Computed values

## amorphous InGaZnO4 of low density (5.53 g/cm³), Ga atom (bonded to 4 O at 1.82 to 1.88 Å) (the lower in coupling of 2 such), defect-free, quenched sample 1
LAK on r2SCAN geometries results
remark: such values missed their lab check; a learned potential made the glass; the sign means little, as η is near 1
C_Q (e²qQ/h) of ⁷¹Ga: 12.5 MHz